Simulation summary

| Formula | Space group | System | Theory | Remark | Result |
|---|---|---|---|---|---|
| SO6I2 | C2/c, no. 15 | freestanding sheet, 1 layer | LDA | - | E_form -0.96 eV per atom |
| Pd2GeSi | Pmc21, no. 26 | - | PBEsol | - | cell volume per atom 15.2 Å3/atom |
| (111) face-centered cubic Ba surface | - | 7.1 Å film | r2SCAN | - | near-Fermi-level density of states (DOS, window half-width ≈ 0.2 eV) 2.080 states/eV per atom |
| WMoS2Te2 | Pm, no. 6 | freestanding sheet, 2 layers | PBE+D3(BJ) | - | WF 4.78 eV |
| AlAs | - | slab cut parallel to the (110) plane, about 14 Å thick, with N for the outermost As | PBEsol | - | WF 4.75 eV |
| (11-20) VCrMo2N4 surface | P-3m1, no. 164 | 4.2 Å film | PBE | doubtful | near-Fermi-level density of states (DOS, window half-width ≈ 0.2 eV) 0.632 states/eV per atom |
| MgO | - | slab cut parallel to the (001) plane, about 10 Å thick, with Ni for the outermost Mg | WC | - | near-Fermi-level density of states (DOS, window half-width ≈ 0.2 eV) 0.239 states/eV per atom; near-EF spin polarization -54.97 %; maximum site-projected spin moment 1.449 Bohr magnetons |
| (11-20) CaEu surface | P-6m2, no. 187 | 11.7 Å film | r2SCAN | - | computed band gap Eg 0.00 eV |